Calculations on GaMnGe (space group #129) (+1.5% shear strain between [110] and [001]) with GAM yield a calculated band gap of 0.00 eV.
Calculations on B2 FeCo (space group #221) (-3% biaxial strain in the (111) plane) with LAK yield a calculated band gap of 0.00 eV. As measured, unstrained FeCo (phase not stated) has a band gap of 0 eV (metallic, no gap).
With AM05, we obtain for Sr2Ca2Bi2S (space group I4/mmm) (-3% uniaxial strain along [001]) an energy relative to the unstrained cell of 8.084 meV/atom and a uniaxial stress, positive in tension of -2.660 GPa.
With rev-vdW-DF2, we obtain for GaIn3Se3S (space group #160) an energy of formation of -0.53 eV per atom.
Calculations on CsRb2KH4 (space group Cmmm) with r2SCAN meta-GGA yield a volume of 27.2 Å³ per atom.
With HSE06 hybrid DFT, we obtain for TiCrN (space group P4/nmm) a volume of 10.1 Å³ per atom.
With DFT (PBEsol), we obtain for ScInAl2N4 (space group R3m) an elastic Debye temperature of 766.2 K.
With r2SCAN+SOC, we obtain for Mo2IrCu (space group Fmmm) a volume of 14.2 Å³ per atom.
With r2SCAN meta-GGA, we obtain for ZnCd2Mg3Te6 (space group #115) (remark: without LO-TO splitting) a top optical phonon of 287 cm⁻¹.
With HSE12s, we obtain for TaPd (space group P4/nmm) a volume of 16.3 Å³ per atom.
With mTASK, we obtain for ZrGa2ZnN4 (space group #82) a calculated smallest direct gap of 3.907 eV.
Calculations on HfTaGe (space group Ima2) with r2SCAN meta-GGA yield a density of states within about 0.2 eV of the Fermi level of 0.461 states/eV per atom, a Drude plasma energy (mean over directions) of 3.955 eV and a resistivity times mean free path, ρλ (mean over directions) of 15.77 10⁻¹⁶ Ω m².
Calculations on MgTi (space group #129) with EAM (force field) yield a lowest optical phonon at the zone centre (negative if imaginary) of 125.7 cm⁻¹.
With r2SCAN meta-GGA, we obtain for Zn2AgK3Se4 (space group #8) a density of 4.076 g/cm³, a mean distance to the nearest neighbour of 2.717 Å, a lattice constant a of 13.95 Å, a lattice constant b of 6.438 Å, a lattice constant c of 6.960 Å and a β of the conventional cell of 118.9 °.
With r2SCAN+SOC, we obtain for Au2ScLuO6 (space group #10) (+1.5% biaxial strain in the (100) plane) a calculated smallest direct gap of 0.692 eV.
With HSE06 hybrid DFT, we obtain for In4AgZn3Zr4 (space group #44) a volume of 19.9 Å³ per atom.
Calculations on Ga4P2AsSb (space group #156) (-2% uniaxial strain along [1-100]) with SG4 (remark: without LO-TO splitting) yield a top optical phonon of 361 cm⁻¹.
With DFT (PBEsol), we obtain for chalcopyrite CuBS2 (+2.25% biaxial strain in the (100) plane, other dimensions held) (remark: without LO-TO splitting) a top optical phonon of 623 cm⁻¹.
With HSE06 hybrid DFT, we obtain for Ca2ZrSnN4 (space group P2/m) (at 6 GPa) a volume of 12.7 Å³ per atom.
Calculations on CdKP (space group #194) with vdW-DF3-opt1 (remark: doubtful: the gap is so narrow that the bands may be inverted) yield a mean electron mass of 0.04 electron masses.
Calculations on Ru3WTa (space group #63) with r2SCAN+SOC (remark: doubtful: it includes the strain energy of another functional's geometry) yield an energy of formation of -0.05 eV per atom.
Calculations on Zn3CaO4 (space group #221) with rigid-ion Morse (force field) yield a volume of 10.6 Å³ per atom.
Calculations on PtIr3 (space group #123) with DFT (PBEsol) yield a resistivity from phonons at 300 K (in the basal plane) of 6.899 μΩ cm, a resistivity from phonons at 300 K (along c) of 8.743 μΩ cm, an electron-phonon coupling constant λ of 0.392 and an electrons' mean free path at 300 K of 7.021 nm.
With vdW-DF2, we obtain for Y3LaSb2Se2 (space group #6) (-1.5% biaxial strain in the (100) plane) a volume of 29.9 Å³ per atom.
With PET-OMAD-S (machine-learned potential), we obtain for In3P2Sb (space group #156) a volume of 28.2 Å³ per atom.
Calculations on TaGe2 (tantalum digermanide) (space group #70) with optB88-vdW (remark: without LO-TO splitting) yield a top optical phonon of 249 cm⁻¹.
Calculations on La2N (space group #123) with r2SCAN meta-GGA yield a resistivity from phonons at 300 K (in the basal plane) of 50.13 μΩ cm, a resistivity from phonons at 300 K (along c) of 75.32 μΩ cm, an electron-phonon coupling constant λ of 1.119 and an electrons' mean free path at 300 K of 2.256 nm.
With r2SCAN meta-GGA, we obtain for Nb4Ta3Ti (space group #123) an energy of formation of 0.03 eV per atom.
Calculations on ZnSbP (space group I212121) with HSE06 hybrid DFT yield a volume of 22.7 Å³ per atom.
Calculations on AuCoP (space group F-43m) with PBEsol+DMFT yield a largest lasting moment of a d shell in the paramagnet of 0.852 μB, a largest instantaneous moment of a d shell of 1.577 μB and a mass enhancement of the quasiparticles of 2.496.
Calculations on InGa4Al2Sb7 (space group R3m) with DFT (PBEsol) yield an elastic constant C44 of 25.00 GPa, a Poisson's ratio (Hill average) of 0.266, a Vickers hardness (empirical estimate) of 4.194 GPa, a longitudinal speed of sound in a polycrystal of 4.088 km/s, a transverse speed of sound in a polycrystal of 2.308 km/s and an elastic Debye temperature of 247.2 K.
Calculations on SrBaN6Cl2 (space group #6) with r2SCAN meta-GGA yield an energy of formation of -1.05 eV per atom.